DFT results

AgSc3As2Se2 [P-4m2]; r²SCAN; static dielectric constant κ 10
Ta3Mo2Co [P4/mmm]; PET-OMat-S (machine-learned potential) (remark: without LO-TO splitting); highest-frequency Γ mode without LO–TO splitting 232 cm-1
orthorhombic GaZn2SrGe [Fmm2]; HSE06; volume per atom 20 Å³/atom
BaBTe3 [P1]; PBEsol; calculated band gap 0.7 eV
hexagonal Hf6Se5S [P-62m]; PET-MAD-S 1.6 (machine-learned potential); transverse sound velocity vt of the polycrystalline aggregate 2.662 km s⁻¹; ΘD (elastic) 330.7 K
cubic AlW [Pm-3m]; PET-OMAD-S (machine-learned potential); energy per atom referenced to the P4/nmm structure 442.7 meV atom⁻¹
rhombohedral CaSrAsCl [R3m]; PBEsol; wavenumber of the lowest-lying optical phonon at the Brillouin zone centre (negative if imaginary) 86.69 cm-1; ε∞ (isotropic average) 6.054; orientationally averaged refractive index in the long-wavelength limit 2.460
monoclinic Ga4InPAs4 [Cm]; r²SCAN; volume per atom 23 Å³/atom